{"compound": "a-SiO2 in the dried state (surface concentration of free OH: 1.4/nm²) with Si sites that are strained and exposed", "system": "reaction SiH3Me → SiH2Me* + H* (opening one of the surface's Si-O bonds; SiH3Me = methylsilane), slab cell with a surface area of 1.45 nm²", "method": "HSE06-D3(BJ)//r2SCAN+rVV10", "remark": "r2SCAN+rVV10 missed its lab check on barriers; one patch of a glass that a learned potential made; the slab has a lower form", "activation barrier (from the adsorbed state) [eV]": 0.30, "transition-state energy (relative to the separated reactants) [eV]": -0.23}
{"compound": "H/Si(100)-(2×1) with H-Si-Si-H dimers", "system": "etch step (*Si)2(*SiH)CF + HF(g) → (*Si)(*SiH)CHF + *SiF (HF breaking the C-Si back bond; C in place of the reacting Si atom), 1.18 nm² slab model", "method": "HSE06-D3(BJ)//r2SCAN+rVV10 with a ωB97M-V cluster correction", "remark": "r2SCAN+rVV10 missed its lab check on barriers", "activation barrier (from the adsorbed state) [eV]": 1.90, "transition-state energy (relative to the separated reactants) [eV]": 1.54, "reverse barrier [eV]": 2.46}
{"compound": "Si(001) 2×1 surface without co-adsorbates", "system": "reaction SiH2Cl* → SiHCl* + H* (decomposition of an adsorbed fragment; the group's H moves to a surface Si atom that is three or more bonds from its site, and its Si atom bonds to a surface Si atom that is two bonds from its site) at the two atoms of one dimer (Ge-SiH2Cl and Ge-Cl), lateral cell area of 2.36 nm²", "method": "HSE06-D3(BJ)//r2SCAN+rVV10", "remark": "r2SCAN+rVV10 missed its lab check on barriers; a lower path may exist; other bonds change too", "activation barrier [eV]": 1.58, "reverse barrier [eV]": 2.44}